{"formula": "Ti3Cr2C2N3", "sg": "I4mm", "xc": "r2SCAN", "remark": "doubtful", "mean atomic volume [Å^3/atom]": 9.5}
{"formula": "yttrium rhodium hydride YRhH6", "sg": "R-3m, No. 166", "case": "-1% uniaxial strain along [0001]", "xc": "PBE0", "calculated band gap Eg [eV]": 2.62}
{"formula": "iron hafnium silicide FeHf2Si2", "sg": "Immm, No. 71", "xc": "r2SCAN", "bulk modulus B0 [GPa]": 184}
{"formula": "TiMoN2", "sg": "R-3m", "xc": "LDA", "calculated band gap Eg [eV]": 0.00}
{"formula": "Fe4RhPd2Ni", "sg": "P4/mmm", "xc": "AM05", "near-Fermi-level density of states (DOS, window half-width ≈ 0.2 eV) [states/eV per atom]": 0.864, "spin polarization near the Fermi level [%]": -28.01, "max. atomic spin moment ms [μB]": 2.752}
{"formula": "manganese mercury gallium carbide Mn4HgGaC2", "sg": "P-6m2, No. 187", "case": "spins ferromagnetic", "xc": "r2SCAN", "near-Fermi-level density of states (DOS, window half-width ≈ 0.2 eV) [states/eV per atom]": 0.349, "spin polarization near the Fermi level [%]": -26.20, "max. atomic spin moment ms [μB]": 2.880}
{"formula": "WSeTe", "sg": "P3m1, No. 156", "xc": "LDA", "calculated band gap Eg [eV]": 0.00}
{"formula": "WTi3O8", "sg": "Immm", "case": "-1.2% biaxial strain in the (001) plane", "xc": "r2SCAN", "d_max from W to its first coordination shell [Å]": 1.978, "ε⊥ (normal to the (001) plane) [%]": 0.566}
{"formula": "Co-Al compound CoAl6", "sg": "R-3m, No. 166", "xc": "PET-OMat-S (machine-learned potential)", "lowest Γ-point phonon frequency excluding acoustic modes (imaginary reported as negative) [1/cm]": 56.00}
{"formula": "Cu2AlBS4", "sg": "Aem2, No. 39", "xc": "vdW-DF-cx", "optical transition energy (median) [eV]": 5.273, "relative energy E_rel (reference: I-4 ordering) [meV atom⁻¹]": 42.83}
{"formula": "Rb2GeClBr5", "sg": "I4mm", "case": "+2.4% biaxial strain in the (001) plane, other dimensions held", "xc": "PBEsol", "me* [m₀]": 0.37}
{"formula": "magnesium zinc cadmium sulfide Mg4ZnCdS6", "sg": "C2, No. 5", "xc": "HSE06", "strong-absorption onset (α = 10 μm⁻¹) [eV]": 4.557, "R(589 nm) [%]": 17.90, "n(589 nm)": 2.467, "extinction coefficient k at 589 nm": 0.000, "n(193 nm)": 3.074, "extinction coefficient k at 193 nm": 1.740}
{"formula": "calcium titanium selenide Ca2TiSe4", "sg": "Cmmm, No. 65", "xc": "SevenNet-l3i5 (machine-learned potential)", "bulk modulus B0 [GPa]": 38}
{"formula": "Ga-Sn compound Ga5Sn3", "sg": "P4/mmm, No. 123", "xc": "r2SCAN", "E_form [eV per atom]": 0.21}
{"formula": "bcc Fe", "case": "+3% biaxial strain in the (110) plane, other dimensions held", "xc": "LDA", "element-resolved orbital moment for the most magnetic element [μB]": 0.060, "energy relative to the unstrained structure [meV atom⁻¹]": 31.61, "direction-averaged in-plane stress σip (positive for tension) [GPa]": 14.97}
{"formula": "cadmium iron oxide CdFe2O4", "sg": "Imma, No. 74", "xc": "HSE06", "unit cell dimension a [Å]": 6.064, "cell parameter along the b axis [Å]": 6.156, "c-axis length [Å]": 8.733, "density [g cm⁻³]": 5.870, "avg. NN distance rNN [Å]": 1.963, "observed": "CdFe2O4 (spinel, Fd-3m): density 5.76 g/cm³ (X-ray density)"}